Formula & Space group & Case & Functional & Remark & Result \\
\hline
CH3 adsorbate on RuSi(110) in the CsCl structure, terminated by both Ru and Si, carrying 14.4 preadsorbed Si per nm² & - & simulation cell of 0.97 nm² in the surface plane & optB88-vdW//rev-vdW-DF2 & the same calculation in rev-vdW-DF2 missed its lab check on clean surfaces; the surface itself rearranges; the layer rearranges into a higher form than its reference, and a lower one may exist & ΔE_ads (negative for stable adsorption) -2.56 eV; change in E_ads with respect to the pristine surface (positive = less strongly bound) -0.77 eV \\
rutile SnO2 & P42/mnm & Au on Sn's site, charge -1, spin 1, about D2h symmetry, nucleus: Sn with 6 O at 2.02 to 2.07 Å, 3.72 Å from the atom with the most spin, mean of 4 alike & PBEsol on HSE06 geometries & the ground state is unsure & Voronoi spin population of the atom 0.004 electrons \\
cubic boron arsenide & - & Cr-on-B substitution (Cr_B), total spin moment of 3 μB in the 0 charge state and 4 μB in the -1 charge state & hybrid DFT (HSE06) & such values missed their lab check & relaxation energy in charge state 0, from the equilibrium geometry of charge state -1 0.17 eV; Huang–Rhys factor in charge state 0, starting from the geometry of charge state -1 11; effective vibrational energy ħΩ of the charge 0 state along the 0/-1 configuration coordinate 15 meV; relaxation energy in charge state -1, from the equilibrium geometry of charge state 0 0.16 eV; Huang–Rhys factor in charge state -1, starting from the geometry of charge state 0 10; effective vibrational energy ħΩ of the charge -1 state along the 0/-1 configuration coordinate 16 meV \\
unpassivated (0001) face of hexagonal La2O3 & - & ordered monolayer of the thiol C8H18S (R-SH → RS* + H*, R = octyl, H* on a surface anion), 4.99 molecules per square nanometre, with 2 in the computational cell & rev-vdW-DF2 & this kind of calculation missed its lab check; such changes were mostly too negative; includes a rearrangement of the surface & surface-dipole contribution to the work function change on coating (vacuum-level step, no band bending) -0.26 eV \\
H loss from adsorbed AlH(CH3)2 to give Al(CH3)2* and H* on the Al/Co termination of CoAl(110) after preadsorption of 6.6 CH3/nm² & - & simulation cell of 0.91 nm² in the surface plane & rev-vdW-DF2 & this method missed its lab check on clean surfaces' barriers; the layer rearranges into a higher form than its reference, and a lower one may exist & reaction barrier measured from the adsorbed reactant 0.13 eV \\
amorphous ternary oxide containing indium and zinc in a mole ratio of 1 to 3 & - & O atom (bonded to 1 In and 3 Zn; 3.50 Å from the defect) at an O vacancy holding two H (charge +2; as one H on metal and a hydroxyl; the missing O was bonded to 1 In and 3 Zn; nearest metals In at 1.9 Å, Zn at 2.2 Å, Zn at 2.2 Å, Zn at 2.3 Å and In at 3.3 Å) & HSE06 on r2SCAN geometries & such values missed their lab check; a learned potential made the glass & ¹⁷O quadrupolar coupling constant C_Q 2.22 MHz \\
InGaZnO4 (IGZO) & - & recoil event initiated on the oxygen sublattice, layered, Ga/Zn-ordered structure, axes b < a < c, bonded to 2 Ga and 2 Zn, 182-atom cell at 0 K, kicked about 3° off the line of one of its bonds, towards that neighbour, 3° from pointing at a bonded neighbour, 82° from the c axis, on a line that passes 0.1 Å from the Ga atom 1.9 Å ahead, one trajectory after a recoil of 35.7 eV & r2SCAN molecular dynamics & may be off, as a trajectory didn't conserve energy well & time at which the potential energy reaches its maximum 5.0 fs; distance of the primary knock-on atom (PKA) from its initial position when the potential energy is highest 0.85 Å; shortest Ga-Ga interatomic distance in the supercell during the trajectory 2.92 Å; Ga–In distance of closest approach in the simulation cell 2.23 Å; Ga–O distance of closest approach in the simulation cell 1.07 Å; Ga–Zn distance of closest approach in the simulation cell 2.00 Å \\
(2×1)-reconstructed Si(100) surface with each dimer atom capped by a single H & - & those unreacted Si-H bonds that were held in place (4 per cell) around the step Si-H* + Mo(NtBu)2(NMe2)2 → Si-Mo(NtBu)2(NMe2)* + HNMe2, lateral cell size 1.2 nm² & finite-field PBEsol & not checked against measurements; each bond is taken as a local mode & total infrared stretching intensity before the reaction step, polarised perpendicular to the surface 55 km/mol \\
clean Ru(10-10) surface after uptake of 1.1 F atoms/nm² & - & reaction F(g) → F(surface), lateral cell area of 0.92 nm² & rev-vdW-DF2//r2SCAN+rVV10 & r2SCAN+rVV10 missed its lab check; r2SCAN+rVV10's magnetism here may be an artefact & cumulative average reaction energy up to this coverage, starting from zero -4.54 eV \\
Nb4N3 & I4/mmm & Os diffusion via vacancies, replacing niobium, with a niobium-site vacancy as its partner & DFT (r2SCAN) & - & net atomic charge of Os from Bader analysis, lowest-energy state 0.27 e; μ(Os) in the lowest-energy state 0 μB; defect relaxation volume in the ground state -6.8 Å^3; d_min(Os-N) in the lowest-energy configuration 2.05 Å \\
nitrogen vacancy near the interface of silicon (111) with Si3N4 & - & layer: amorphous Si3N4, distance from interface 2: 3.6 Å, bonded atoms: 3 Si & TASK & one site in one model; one charge is only metastable; includes a wider rearrangement of the stack; its rebonding leaves an atom further out short of a bond; not converged with the cell's size; the same calculation in HSE06 missed its lab check & (+1/-1) charge transition level above the Si VBM 1.04 eV \\
inward hopping of N at the Al termination of NiAl(100) & - & θ_N = 10.6 nm⁻² (7 atoms/cell), least-bound adatom, IS: lowest on-surface minimum, FS: lowest subsurface minimum at depth ≤ 2.15 Å, rest of the adlayer still adsorbed & rev-vdW-DF2 + harmonic transition-state theory & not checked against measurements & log₁₀ k (T = 200 °C, k in s⁻¹) -46.6; log₁₀ k (T = 300 °C, k in s⁻¹) -36.2; log₁₀ k (T = 400 °C, k in s⁻¹) -28.9 \\
antipolar orthorhombic Pbca Hf0.5Zr0.5O2 with 1.56% uncompensated O vacancies on the O sites & - & coherent with the (001) plane of the polar phase at +2% biaxial strain, in its own most stable orientation, one SQS supercell (Hf16Zr16O63) & HSE06 on r2SCAN+rVV10 geometries & not checked against measurements & film energy relative to the polar orthorhombic phase (Pca2_1) film -12.6 meV per formula unit \\
Cl2 oxidation of the Si–H bond in Si(OSiH3)3-H in water (cluster model of native oxide on Si) & - & 3 additional explicit water molecules, 1 M etchant, single-step oxidation & PBE0-D3(BJ)/SMD//B3LYP-D4 & this method missed its lab check & Δ‡G at 25 °C (greatest increase from the reactants or any preceding local minimum) 62.5 kJ/mol; base-10 logarithm of the per-bond Eyring rate in s⁻¹ at 25 °C and an etchant concentration of 1 mol L⁻¹ 1.8 \\
amorphous In-Ga oxide (In:Ga = 1:5) & - & O atom (bonded to 1 In and 2 Ga; 3.85 Å from the defect) at an O vacancy holding one H (charge -1; as H on metal; the missing O was bonded to 1 In and 2 Ga; nearest metals Ga at 1.6 Å, In at 1.7 Å, Ga at 2.2 Å, Ga at 3.3 Å and In at 3.4 Å) & DFT (r2SCAN) & not checked against measurements; a learned potential made the glass; metals trap two of the electrons, and in HSE06 such forms are almost never as stable as charge +1; includes a lasting rearrangement of the glass; without the cell's charged background, about 0.2 eV higher per unit of positive charge; with the core hole its sign may differ & O 1s binding energy shift in the initial-state approximation, relative to the O mean in the pristine film 0.21 eV; ΔEB(O 1s, initial state) with respect to the same site in the defect-free cell 0.08 eV \\
zinc-blende ZnS & F-43m & Cl on S's site next to interstitial H, charge 0, C2v symmetry, local vibrational mode: the highest of 4, an asymmetric Zn-H-Zn stretch & PBEsol at r2SCAN's lattice & rough, as the stretch pulls hard on its neighbours & vibrational wavenumber in the harmonic approximation using a cell with 64 sites and a single k point 1568 cm^-1 \\
bare Rh(111) & - & loss peak (mostly the symmetric C-H stretch of CH3 bonded to Al) in the infrared difference spectrum (after less before, reacting groups only, field normal to the surface, 20 cm-1 line width) of the step Cl* + AlMe2* → AlMe2Cl (earlier: AlMe2Cl monomer dissociates at its bond to Cl), 1.0 nm² cell & r2SCAN+rVV10 & not checked against measurements; the product may have lower forms & IR int. loss (normalized per cell, height-matched single line) 5.8 km/mol \\
gas-phase ion-pair formation e⁻ + WHEt5 → WHEt4⁺ (rearranged) + C2H5⁻ + e⁻ & - & - & r2SCAN-D4//ωB97X-D3(BJ) & not checked against measurements; a ground state's spin is unsure & thermochemical threshold Eth(0 K) 7.77 eV \\
aqueous oxidation of the Si-H bond of Si(SiH3)2(OH)-H (a cluster model of silicon) by H2O2 with F⁻ & - & 3 additional explicit water molecules, 1 M preassociated etchant, stepwise oxidation & r2SCAN-D4/SMD//B3LYP-D4 & this method missed its lab check & Δ‡G at 25 °C (greatest increase from the reactants or any preceding local minimum) 48.4 kJ/mol; log10(k_Eyring/s⁻¹) per bond at 25 °C with 1 mol/L pre-associated etchant 4.3 \\
boron substituting for carbon with added hydrogen close to the interface of SiO2 with the (0001) and (000-1) faces of 4H-SiC & - & 3.8 Å deep in 4H-SiC, interface 1, Si-face (0001) 4H-SiC/SiO2 & TASK & one site in one model; shallow levels aren't counted; the passivant doesn't stay bonded at the defect & most stable defect charge state at the valence-band edge of 4H-SiC 0.00 e; thermodynamically stable charge state with the Fermi level at the 4H-SiC CBM -2 e \\
S substituting for Cu at the metastable form of the coincidence interface of Al-terminated θ-CuAl2(001) with N-terminated WC-type TaN(0001) & - & substituting on the most compressed Cu site, one solute atom per 1.08 nm², matched at 3:15 surface cells, rotated by 15°, TaN strained by 0.1% and -3.7% & DFT (r2SCAN) & not checked against measurements; an idealized interface, with no sites tried inside the TaN; the clean interface may be only metastable; a lower structure may exist; the solute relaxes over 1 Å off that site & segregation energy from its most stable form, off the lattice sites beside an empty Cu site, in bulk CuAl2 (negative if bound) -1.04 eV \\
h-boron nitride & - & Mg–C complex (Mg_B–C_B), at the measured lattice, charge +1, spin 1/2, about C1 symmetry, nucleus: N with 2 B at 1.40 to 1.41 Å and 1 Mg at 1.94 Å, 2.66 Å from the atom with the most spin & DD-PBE0 on HSE06 geometries & - & isotropic ¹⁴N hfcc 39.9 MHz; ¹⁴N anisotropic hyperfine constant b (A∥ = a + 2b) 13.4 MHz; e²Qq/h (¹⁴N) -1.29 MHz; Voronoi spin population of the atom 0.251 electrons \\
the gas-phase protolysis WBr3F2 + HF → WBr2F3 + HBr & - & - & transition-state theory with Eckart tunneling on PBE0-D3(BJ)//ωB97X-D3(BJ) & the same calculation in ωB97M-V missed its lab check on rates; overstated, as the saddle lies below the reactants; strong spin-orbit coupling is left out & log10 of the high-pressure-limit rate constant (cm³ molecule⁻¹ s⁻¹) at 100 °C -11.8; log10 of the high-pressure-limit rate constant (cm³ molecule⁻¹ s⁻¹) at 200 °C -12.1; log10 of the high-pressure-limit rate constant (cm³ molecule⁻¹ s⁻¹) at 300 °C -12.3; log10 of the high-pressure-limit rate constant (cm³ molecule⁻¹ s⁻¹) at 400 °C -12.4 \\
the gas-phase ligand exchange Mo(CH2CHCH2)4 + AlH3 → MoH(CH2CHCH2)3 + AlH2(CH2CHCH2) & - & - & ωB97X-D3(BJ) & - & singlet TS entropy with respect to the isolated reactants (step 1 of 2, 298 K, 1 bar) -131.8 J/(mol K); zero-point part of the activation enthalpy with respect to the separated reactants in step 1 of the 2-step singlet mechanism 3.4 kJ/mol \\
amorphous ternary oxide containing indium and gallium in a mole ratio of 2 to 1 & - & O atom (bonded to 2 In and 1 Ga; 3.24 Å from the defect) at an O vacancy (charge +2; the missing O was bonded to 2 In and 1 Ga; nearest metals In at 2.0 Å, In at 2.1 Å, Ga at 2.4 Å, In at 2.9 Å and Ga at 3.4 Å) & LAK on r2SCAN geometries & such values missed their lab check; a learned potential made the glass; includes a lasting rearrangement of the glass & ¹⁷O quadrupolar coupling constant C_Q 4.83 MHz \\
the reaction Hf(NH2)Cp2Cl2* → HfCp2(NH)Cl2* + H* on Hf/N-terminated HfN(100) & - & - & rev-vdW-DF2 & this method missed its lab check; an adsorbate's ring lies on the surface, and has nearly left its metal & reaction barrier measured from the adsorbed reactant 0.87 eV \\
wurtzite Al0.67Sc0.33N with 2.08% of the anions replaced by As & - & stress-free, single Al32Sc16N47As special quasirandom structure, collective polarization reversal through the hexagonal-BN-like intermediate & DFT (r2SCAN) & not checked against measurements & ferroelectric switching barrier 136.5 meV per formula unit; reaction energy of polarization switching, E_final − E_initial, without dopant rearrangement 14.3 meV per formula unit; spontaneous polarisation along c, taken as half the switched charge 107.6 μC/cm² \\
Al3Sc (scandium trialuminide) & Pm-3m & randomly distributed substitutional Ir on Al sites, mean over directions with stationary atoms, defect-to-lattice-site ratio 2.9:100, or 4% of the aluminum positions & PBEsol + Kubo-Greenwood & - & residual electrical resistivity 52.0 micro-ohm cm; ratio of residual resistivity ρ0 to defect content 18 μΩ cm per % of sites \\
4H-silicon carbide & - & vanadium-on-Si substitution, 4H polytype, charge -1, spin 1, on the quasi-cubic site of Si, about C3v symmetry, nucleus: Si with 4 C at 1.84 to 1.90 Å, 3.09 Å from the atom with the most spin, mean of 6 alike & PBEsol on HSE06 geometries & the isotropic part lacks core polarization & Fermi-contact hyperfine coupling a for silicon-29 -23.3 MHz; axial spin-dipolar term b of the ²⁹Si A-tensor (A∥ = a_iso + 2b) -0.96 MHz \\
polar Pca2₁ HfO2 containing Sc on 6.25% of cation sites together with compensating O-site vacancies on 1.56% of O sites & - & biaxially strained (-1%) (111) film, single Hf30Sc2O63 SQS, coherent polarization reversal by exchange of the polar and nonpolar spacer layers & DFT (PBEsol) & the same calculation in r2SCAN+rVV10 missed its lab check; real films switch at far lower fields & intrinsic coercive field from max. dE/dP along the path, forward switching 15.3 MV/cm; intrinsic switching field from the maximum slope of the energy path, backward 13.3 MV/cm \\
zinc-blende indium phosphide & - & Pt-on-In substitution (Pt_In), total spin moment of 2 μB in the +1 charge state and 3 μB in the 0 charge state & DD-r2SCAN & the spin is unsure & ε(+/0) − Ev 0.33 eV; Ec − ε(+/0) 1.14 eV \\
HfO2 (hafnia) & Pca2_1 & Zr–C complex (Zr_Hf–C_O), charge +1, spin 1/2, on the O site with 4 Hf at a mean 2.18 Å, about C1 symmetry, nucleus: O with 3 Hf at 2.04 to 2.15 Å, 2.72 Å from the atom with the most spin & hybrid DFT (HSE06) & the electron may be partly the host's own & atomic p spin population ρp (PAW sphere) 0.025 electrons \\